r2SCAN+rVV10 predicts that Be(SCN)2 (No. 115) (element: N) has a principal component of the electric field gradient at the nitrogen nucleus of 0.84 10²¹ V/m², a N quadrupolar asymmetry parameter ηQ of 0.85, a ¹⁴N NQCC of 0.416 MHz and an upper NQR transition frequency ν_+ of ¹⁴N of 0.400 MHz.